Calculated properties

r²SCAN+rVV10 gives W₂SeS₃ [P6̄m2] (temperature: 600 K) a median heat-carrier speed in the most thermally conductive direction of 2.5 km s⁻¹ and a κ-weighted median phonon lifetime for transport along the most conductive direction of 33 ps.
DFT-r2SCAN gives dolomite-type BaSn(BO₃)₂ (temperature: 600 K) a median heat-carrier speed in the most thermally conductive direction of 2.1 km s⁻¹ and a κ-weighted median phonon lifetime for transport along the most conductive direction of 3.4 ps.